PBEsol ΔSCF on r²SCAN+rVV10 geometries predicts that a C atom (bonded to 3 H and C) of intact adsorbed EtOH on bare amorphous Al2O3 (coverage 0.90 per nm²) (remark: not checked against measurements; one small patch, and a learned potential made the glass; at best metastable, as a reacted form is lower) has a C 1s CLS vs. C bonded to 3 H and C in gas-phase ethanol of 0.39 eV.
r²SCAN ΔSCF on r²SCAN+rVV10 geometries predicts that a C atom (in C2H6In; bonded to 3 H and In; one of 2 alike) of reacted InMe3 (split into C2H6In (on Ge) and CH3 (on Ge)) on 2×1-reconstructed Ge(100) slab with both atoms of every dimer singly H-terminated (adsorbate coverage of 0.78 per nm²) (remark: not checked against measurements; other products may be lower) has a C 1s binding energy shift with respect to C bound to 3 H and one In in gaseous trimethylindium of -0.92 eV, an initial-state contribution to the C 1s core-level binding-energy shift relative to C bonded to 3 H and In in gaseous InMe3 of 0.63 eV and a final-state (screening) part of the C 1s shift relative to C bonded to 3 H and In in gaseous InMe3 of -1.55 eV.